Simulation summary

When Cl₇CsCu₂K₂ (space group Cmce, #64) is calculated with r²SCAN+rVV10, the enthalpy of formation is -1.6 eV/atom. We ran DFT-PBE on half-Heusler BiGdNi and found that its net spin moment is 0.0 μB per atom.